Computed values

Within LDA, a neutral N interstitial in ZnAl₆ in No. 166 (28-atom cell) is found to have a density of states within about 0.4 eV of the Fermi level of 0.356 states/eV per atom.

Cl on the C site in Nb₂CSn MAX phase (1 in 8) was studied in GGA-PBEsol, where its density of states within about 0.4 eV of the Fermi level equals 0.531 states/eV per atom.